First-principles data

When the Si$_\text{N}$ defect (site 2 of 5) in ordered In$_{0.6}$Ga$_{0.4}$N (Cm, No. 8) (sublattice concentration 1/15) is calculated with PET-OMat-S (machine-learned potential), the substitutional energy is 3.4 eV.
When the P$_\text{S}$ defect (site 2 of 6) in Mo$_3$SnS$_6$Se$_2$ (P3m1, No. 156) (sublattice concentration 1/18) is calculated with rVV10, the substitutional energy is 1.4 eV.
We ran MACE-MPA-0 (machine-learned potential) on Cd substituting for Al in U3Fe2NiAl3 (P-62m) (1 in 9) and found that its substitutional energy is 1.0 eV.
When Cl substituting for F in YSeF (P4/nmm) (1 in 16) is calculated with r²SCAN, the substitutional energy is 3.3 eV.